{"compound": "diffusion of the pair of substitutional Al and a vacancy on Co sites along the Σ11 (113)[1-10] symmetric tilt grain boundary in fluorite CoSi2", "method": "PBEsol", "remark": "not checked against measurements; the defect's lowest form includes an antisite, and might come apart", "defect segregation energy with respect to bulk CoSi2 (negative = bound) [eV]": -1.79}